With PBEsol on HSE06 geometries, we obtain for the Au-Na pair (Au_Si–Naᵢ) in diamond cubic Si (Fd-3m) (charge +1, spin 1/2, about Cs symmetry, nucleus: Si with 4 Si at 2.35 to 2.47 Å and 1 Na at 2.77 Å, 4.46 Å from the atom with the most spin, mean of 2 alike) (remark: the ground state is unsure) a site spin magnetisation (Voronoi-cell integration) of 0.016 electrons.

Calculations on substitutional Se on the O site in monoclinic ZrO₂ (P2₁/c) (charge -1, spin 1/2, on the O site with 3 Zr at a mean 2.09 Å, about C1 symmetry, nucleus: Se with 4 Zr at 2.48 to 2.96 Å and 3 O at 2.68 to 2.79 Å, part of the defect, 2.49 Å from the atom with the most spin) with r²SCAN on HSE06 geometries yield a site spin magnetisation (Voronoi-cell integration) of 0.009 electrons.

With r²SCAN on HSE06 geometries, we obtain for substitutional Cd in diamond-cubic Ge (at the measured lattice, charge 0, spin 1, about C3v symmetry, nucleus: Ge with 4 Ge at 2.45 Å, 6.12 Å from the atom with the most spin, mean of 6 alike) (remark: probably depends on the cell's size; sensitive to the k-mesh) a site spin magnetisation (Voronoi-cell integration) of 0.018 electrons.

Calculations on substitutional W on the Sn site in cassiterite (SnO₂) (charge +1, spin 1/2, about D2h symmetry, nucleus: Sn with 6 O at 2.06 to 2.11 Å, 3.73 Å from the atom with the most spin, mean of 4 alike) with HSE06 (remark: sensitive to the k-mesh) yield a site spin magnetisation (Voronoi-cell integration) of 0.005 electrons, a s-orbital spin population in the atom's PAW sphere of 0.004 electrons, a PAW-sphere p spin population of the atom of 0.002 electrons and an atomic d spin population ρ_d (PAW sphere) of 0.001 electrons.

Calculations on substitutional vanadium on the Hf site in HfSiO₄ (I4₁/amd) (charge -1, spin 1, about Cs symmetry, nucleus: Hf with 8 O at 2.10 to 2.29 Å, 3.52 Å from the atom with the most spin) with PBEsol on HSE06 geometries yield a site spin magnetisation (Voronoi-cell integration) of 0.004 electrons.

With PBEsol on HSE06 geometries, we obtain for substitutional Ni on the Ti site in rutile TiO₂ (charge +1, spin 1/2, about C1 symmetry, nucleus: Ni with 6 O at 1.85 to 1.89 Å, part of the defect, 1.85 Å from the atom with the most spin) (remark: this charge is never the stable one; the ground state is unsure) a site spin magnetisation (Voronoi-cell integration) of 0.053 electrons.

With r²SCAN on HSE06 geometries, we obtain for the Si-vacancy pair (Si_Al–V_Al) in 2H-AlN (charge 0, spin 1, about C1 symmetry, nucleus: Si with 4 N at 1.69 to 1.80 Å, part of the defect, 5.01 Å from the atom with the most spin) a site spin magnetisation (Voronoi-cell integration) of 0.000 electrons.

Calculations on the Cu-Si pair (Cu_Zn–Si_Zn) in wurtzite ZnO (charge +2, spin 1/2, about C1 symmetry, nucleus: Si with 4 O at 1.64 to 1.67 Å, part of the defect, 3.54 Å from the atom with the most spin) with r²SCAN on HSE06 geometries yield a site spin magnetisation (Voronoi-cell integration) of 0.000 electrons.

Calculations on the Sc-Y pair (Sc_Hf–Y_Zr) in ordered Hf₀.₅Zr₀.₅O₂ (Pc) (polar orthorhombic phase, Hf and Zr in alternate (001) planes, charge -1, spin 1/2, about C1 symmetry, nucleus: Sc with 7 O at 2.11 to 2.33 Å, part of the defect, 2.12 Å from the atom with the most spin) with DD-PBE0 on HSE06 geometries (remark: this charge is never the stable one) yield a site spin magnetisation (Voronoi-cell integration) of -0.010 electrons.

Calculations on C on O's site next to Ta on Hf's site in monoclinic HfO2 (P21/c) (charge +2, spin 1/2, on the O site with 3 Hf at a mean 2.08 Å, about C1 symmetry, nucleus: Hf with 7 O at 2.03 to 2.24 Å, 3.11 Å from the atom with the most spin) with PBEsol on HSE06 geometries yield a site spin magnetisation (Voronoi-cell integration) of 0.012 electrons.

Calculations on substitutional Tc on the Mg site in B1 MgO (charge 0, spin 1/2, about D4h symmetry, nucleus: Tc with 6 O at 2.15 to 2.21 Å, part of the defect and with the most spin) with HSE06 yield a site spin magnetisation (Voronoi-cell integration) of 0.834 electrons, a s-orbital spin population in the atom's PAW sphere of 0.003 electrons, a PAW-sphere p spin population of the atom of 0.002 electrons, an atomic d spin population ρ_d (PAW sphere) of 0.755 electrons and a f-electron spin density integrated over the atomic PAW sphere of 0.001 electrons.

With DD-PBE0 on HSE06 geometries, we obtain for Pt at an interstitial site in wurtzite GaN (charge +3, spin 1/2, about C1 symmetry, nucleus: Ga with 4 N at 1.89 to 1.99 Å and 1 Ga at 2.73 Å, 3.94 Å from the atom with the most spin) (remark: this charge is never the stable one) a site spin magnetisation (Voronoi-cell integration) of 0.013 electrons.

With DD-PBE0 on HSE06 geometries, we obtain for W at an interstitial site in cubic GaAs (charge +3, spin 3/2, about Td symmetry, nucleus: Ga with 4 As at 2.37 to 2.53 Å and 1 W at 2.69 Å, 2.69 Å from the atom with the most spin, mean of 4 alike) a site spin magnetisation (Voronoi-cell integration) of 0.038 electrons.

With DD-PBE0 on HSE06 geometries, we obtain for the Ti-vacancy pair (Ti_Ga–V_Ga) in β-Ga₂O₃ (charge +1, spin 1/2, on the Ga site with 4 O at a mean 1.84 Å and the Ga site with 4 O at a mean 1.84 Å, about C2 symmetry, nucleus: Ti with 6 O at 1.86 to 2.05 Å, part of the defect, 3.67 Å from the atom with the most spin) (remark: the ground state is unsure; may be spin-contaminated) a site spin magnetisation (Voronoi-cell integration) of 0.029 electrons.

With PBEsol on HSE06 geometries, we obtain for La on Al's site next to Y on Al's site in alpha-Al2O3 (R-3c) (charge +2, spin 1, about C1 symmetry, nucleus: La with 10 O at 2.14 to 2.97 Å, part of the defect, 4.21 Å from the atom with the most spin) a site spin magnetisation (Voronoi-cell integration) of 0.064 electrons.

Calculations on Hf on Ge's site in alpha-quartz GeO2 (P3121) (charge +1, spin 1/2, about C1 symmetry, nucleus: Hf with 4 O at 1.90 to 2.11 Å, part of the defect, 2.11 Å from the atom with the most spin) with HSE06 yield a site spin magnetisation (Voronoi-cell integration) of -0.020 electrons, a s-orbital spin population in the atom's PAW sphere of -0.001 electrons, a PAW-sphere p spin population of the atom of -0.001 electrons and an atomic d spin population ρ_d (PAW sphere) of -0.021 electrons.

Calculations on substitutional Co in diamond (C) (charge 0, spin 1/2, about C2v symmetry, nucleus: C with 3 C at 1.48 to 1.52 Å and 1 Co at 1.73 Å, 1.73 Å from the atom with the most spin, mean of 2 alike) with r²SCAN on HSE06 geometries yield a site spin magnetisation (Voronoi-cell integration) of 0.152 electrons.

Calculations on Al on Si's site next to P on Si's site in Si2N2O (Cmc21) (charge +1, spin 1/2, about C1 symmetry, nucleus: P with 1 O at 1.52 Å and 3 N at 1.64 to 1.65 Å, part of the defect, 4.05 Å from the atom with the most spin) with HSE06 yield a site spin magnetisation (Voronoi-cell integration) of 0.000 electrons.

Calculations on the Hf-vacancy pair (Hf_La–V_O) in A-La₂O₃ (charge -3, spin 1, on the O site with 4 La at a mean 2.39 Å, about Cs symmetry, nucleus: O with 1 Hf at 2.04 Å and 3 La at 2.43 to 2.61 Å, 2.61 Å from the atom with the most spin) with r²SCAN on HSE06 geometries (remark: the ground state is unsure) yield a site spin magnetisation (Voronoi-cell integration) of 0.091 electrons.

With r²SCAN on HSE06 geometries, we obtain for the S-O pair (S_C–Oᵢ) in 4H-SiC (4H polytype, charge +1, spin 1/2, on the quasi-cubic site of C, about C1 symmetry, nucleus: C with 4 Si at 1.87 to 1.89 Å, 2.75 Å from the atom with the most spin) (remark: this charge is never the stable one) a site spin magnetisation (Voronoi-cell integration) of 0.043 electrons.

With DD-PBE0 on HSE06 geometries, we obtain for the S-Sn pair (S_O–Sn_Si) in α-quartz SiO₂ (P3₂21) (charge -1, spin 1/2, about C1 symmetry, nucleus: Sn with 3 O at 1.98 to 2.01 Å and 1 S at 2.49 Å, part of the defect and with the most spin) a site spin magnetisation (Voronoi-cell integration) of 0.412 electrons.

With r²SCAN on HSE06 geometries, we obtain for the La-La pair (La_Zr–La_Zr) in zircon (ZrSiO₄) (charge -1, spin 1/2, about Cs symmetry, nucleus: Si with 4 O at 1.60 to 1.62 Å, 1.62 Å from the atom with the most spin) a site spin magnetisation (Voronoi-cell integration) of -0.011 electrons.

With HSE06, we obtain for substitutional Ir on the Si site in zinc-blende Si₀.₅Ge₀.₅ (F-43m) (an ordered alloy, charge 0, spin 1/2, about C3v symmetry, nucleus: Ir with 4 Ge at 2.38 to 2.39 Å, part of the defect and with the most spin) a site spin magnetisation (Voronoi-cell integration) of 0.312 electrons, a s-orbital spin population in the atom's PAW sphere of 0.010 electrons, a PAW-sphere p spin population of the atom of 0.019 electrons and an atomic d spin population ρ_d (PAW sphere) of 0.156 electrons.

Calculations on Hf on Y's site next to a vacancy of O in cubic Y2O3 (Ia-3) (charge 0, spin 1/2, on the Y site with 6 O at a mean 2.28 Å, about C1 symmetry, nucleus: Y with 5 O at 2.24 to 2.35 Å, with the most spin) with HSE06 yield a site spin magnetisation (Voronoi-cell integration) of 0.209 electrons, a s-orbital spin population in the atom's PAW sphere of 0.006 electrons, a PAW-sphere p spin population of the atom of 0.033 electrons, an atomic d spin population ρ_d (PAW sphere) of 0.091 electrons and a f-electron spin density integrated over the atomic PAW sphere of 0.002 electrons.